Calculations on TlAgBi<sub>2</sub>Se<sub>4</sub> in #166 (temperature: 600, bands: hse06, carriers: electrons, doping: 19) with AMSET without the carriers' screening of phonons (r²SCAN's bands fitted to HSE06's, with spin-orbit coupling) yield a mobility of electrons at 600 K by AMSET of 51 cm²/(V s), a mobility of electrons at 600 K by AMSET along the second-best axis of 74 cm²/(V s), a share of polar phonons in the pure crystal's scattering of electrons at 600 K of 95 %, a rate at which polar phonons scatter electrons in the pure crystal at 600 K of 110.8 per ps, a mobility with 10¹⁹ electrons per cm³ at 600 K by AMSET of 49 cm²/(V s) and a conductivity with 10¹⁹ electrons per cm³ at 600 K by AMSET of 79 S/cm.
Calculations on sulvanite-type Cu3VTe4 in P-43m (temperature: 600, bands: hse06, carriers: electrons, doping: 19) with AMSET without the carriers' screening of phonons (r²SCAN's bands fitted to HSE06's, with spin-orbit coupling) yield a mobility of electrons at 600 K by AMSET of 30 cm²/(V s), a mobility of electrons at 600 K by AMSET along the second-best axis of 30 cm²/(V s), a share of polar phonons in the pure crystal's scattering of electrons at 600 K of 90 %, a rate at which polar phonons scatter electrons in the pure crystal at 600 K of 41.1 per ps, a mobility with 10¹⁹ electrons per cm³ at 600 K by AMSET of 20 cm²/(V s) and a conductivity with 10¹⁹ electrons per cm³ at 600 K by AMSET of 32 S/cm.
With AMSET without the carriers' screening of phonons (r²SCAN's bands fitted to HSE06's, with spin-orbit coupling), we obtain for Sn<sub>3</sub>TeSe<sub>2</sub> in #62 (temperature: 600, bands: hse06, carriers: electrons, doping: 19) a mobility of electrons at 600 K by AMSET of 66 cm²/(V s), a mobility of electrons at 600 K by AMSET along the second-best axis of 44 cm²/(V s), a share of polar phonons in the pure crystal's scattering of electrons at 600 K of 89 %, a rate at which polar phonons scatter electrons in the pure crystal at 600 K of 80.2 per ps, a mobility with 10¹⁹ electrons per cm³ at 600 K by AMSET of 62 cm²/(V s) and a conductivity with 10¹⁹ electrons per cm³ at 600 K by AMSET of 100 S/cm.
With AMSET without the carriers' screening of phonons (r²SCAN's bands fitted to HSE06's, with spin-orbit coupling), we obtain for GeSbTe in Pnna (temperature: 600, bands: hse06, carriers: electrons, doping: 19) a mobility of electrons at 600 K by AMSET of 133 cm²/(V s), a mobility of electrons at 600 K by AMSET along the second-best axis of 134 cm²/(V s), a share of polar phonons in the pure crystal's scattering of electrons at 600 K of 92 %, a rate at which polar phonons scatter electrons in the pure crystal at 600 K of 45.1 per ps, a mobility with 10¹⁹ electrons per cm³ at 600 K by AMSET of 105 cm²/(V s) and a conductivity with 10¹⁹ electrons per cm³ at 600 K by AMSET of 168 S/cm.
Calculations on HgZnGeTe<sub>4</sub> in #82 (temperature: 600, bands: hse06, carriers: electrons, doping: 19) with AMSET without the carriers' screening of phonons (r²SCAN's bands fitted to HSE06's, with spin-orbit coupling) yield a mobility of electrons at 600 K by AMSET of 76 cm²/(V s), a mobility of electrons at 600 K by AMSET along the second-best axis of 76 cm²/(V s), a share of polar phonons in the pure crystal's scattering of electrons at 600 K of 90 %, a rate at which polar phonons scatter electrons in the pure crystal at 600 K of 64.8 per ps, a mobility with 10¹⁹ electrons per cm³ at 600 K by AMSET of 61 cm²/(V s) and a conductivity with 10¹⁹ electrons per cm³ at 600 K by AMSET of 97 S/cm.
With AMSET without the carriers' screening of phonons (r²SCAN's bands fitted to HSE06's, with spin-orbit coupling), we obtain for RhGeTe in #61 a mobility of electrons at 600 K by AMSET of 90 cm²/(V s), a peak power factor with electrons at 600 K by AMSET of 20.9 μW/(cm K²), a Seebeck coefficient with 10¹⁹ electrons per cm³ at 600 K by AMSET of -313 μV/K, a peak figure of merit with electrons at 600 K for an assumed lattice of 0.76, a mobility of electrons at 600 K by AMSET along the second-best axis of 79 cm²/(V s) and a rate at which polar phonons scatter electrons in the pure crystal at 600 K of 34.0 per ps.
With AMSET without the carriers' screening of phonons (r²SCAN's bands fitted to HSE06's, with spin-orbit coupling), we obtain for CuAu<sub>2</sub>TaTe<sub>4</sub> in #111 (temperature: 600, bands: hse06, carriers: electrons, doping: 19) a mobility of electrons at 600 K by AMSET of 21 cm²/(V s), a mobility of electrons at 600 K by AMSET along the second-best axis of 19 cm²/(V s), a share of polar phonons in the pure crystal's scattering of electrons at 600 K of 87 %, a rate at which polar phonons scatter electrons in the pure crystal at 600 K of 51.8 per ps, a mobility with 10¹⁹ electrons per cm³ at 600 K by AMSET of 15 cm²/(V s) and a conductivity with 10¹⁹ electrons per cm³ at 600 K by AMSET of 24 S/cm.
Calculations on chalcopyrite BeGeAs<sub>2</sub> with AMSET without the carriers' screening of phonons (r²SCAN's bands fitted to HSE06's, with spin-orbit coupling) yield a mobility of electrons at 600 K by AMSET of 231 cm²/(V s), a peak power factor with electrons at 600 K by AMSET of 37.2 μW/(cm K²), a Seebeck coefficient with 10¹⁹ electrons per cm³ at 600 K by AMSET of -339 μV/K, a peak figure of merit with electrons at 600 K for an assumed lattice of 1.15, a mobility of electrons at 600 K by AMSET along the second-best axis of 276 cm²/(V s) and a rate at which polar phonons scatter electrons in the pure crystal at 600 K of 17.0 per ps.
Calculations on AgHgInSe3 in C2221 (temperature: 600, bands: hse06, carriers: electrons, doping: 19) with AMSET without the carriers' screening of phonons (r²SCAN's bands fitted to HSE06's, with spin-orbit coupling) yield a mobility of electrons at 600 K by AMSET of 100 cm²/(V s), a mobility of electrons at 600 K by AMSET along the second-best axis of 107 cm²/(V s), a share of polar phonons in the pure crystal's scattering of electrons at 600 K of 98 %, a rate at which polar phonons scatter electrons in the pure crystal at 600 K of 106.5 per ps, a mobility with 10¹⁹ electrons per cm³ at 600 K by AMSET of 86 cm²/(V s) and a conductivity with 10¹⁹ electrons per cm³ at 600 K by AMSET of 137 S/cm.
Calculations on Cu2MgIn2S5 in Cm with AMSET without the carriers' screening of phonons (r²SCAN's bands fitted to HSE06's, with spin-orbit coupling) yield a mobility of electrons at 600 K by AMSET of 121 cm²/(V s), a peak power factor with electrons at 600 K by AMSET of 5.4 μW/(cm K²), a Seebeck coefficient with 10¹⁹ electrons per cm³ at 600 K by AMSET of -189 μV/K, a peak figure of merit with electrons at 600 K for an assumed lattice of 0.26, a mobility of electrons at 600 K by AMSET along the second-best axis of 126 cm²/(V s) and a rate at which polar phonons scatter electrons in the pure crystal at 600 K of 63.8 per ps.
Calculations on Sr<sub>3</sub>LaBi<sub>3</sub> in #9 with AMSET without the carriers' screening of phonons (r²SCAN's bands fitted to HSE06's, with spin-orbit coupling) yield a mobility of electrons at 600 K by AMSET of 4 cm²/(V s), a peak power factor with electrons at 600 K by AMSET of 8.5 μW/(cm K²), a Seebeck coefficient with 10¹⁹ electrons per cm³ at 600 K by AMSET of -376 μV/K, a peak figure of merit with electrons at 600 K for an assumed lattice of 0.43, a mobility of electrons at 600 K by AMSET along the second-best axis of 4 cm²/(V s) and a rate at which polar phonons scatter electrons in the pure crystal at 600 K of 255.0 per ps.
With AMSET without the carriers' screening of phonons (r²SCAN's bands fitted to HSE06's, with spin-orbit coupling), we obtain for PbSnS2 in Pmc21 (temperature: 600, bands: hse06, carriers: electrons, doping: 19) a mobility of electrons at 600 K by AMSET of 61 cm²/(V s), a mobility of electrons at 600 K by AMSET along the second-best axis of 67 cm²/(V s), a share of polar phonons in the pure crystal's scattering of electrons at 600 K of 98 %, a rate at which polar phonons scatter electrons in the pure crystal at 600 K of 112.7 per ps, a mobility with 10¹⁹ electrons per cm³ at 600 K by AMSET of 52 cm²/(V s) and a conductivity with 10¹⁹ electrons per cm³ at 600 K by AMSET of 83 S/cm.